Simulation summary

TaMnB4 (P6/mmm)
functional: r2SCAN
reflectance (λ = 450 nm): 48 %
reflectance (λ = 550 nm): 51 %
reflectance (λ = 633 nm): 50 %
reflectance (λ = 650 nm): 51 %

In3Au2CuY2Ca (Amm2)
functional: r2SCAN
reflectance (λ = 450 nm): 48 %
reflectance (λ = 550 nm): 57 %
reflectance (λ = 633 nm): 64 %
reflectance (λ = 650 nm): 64 %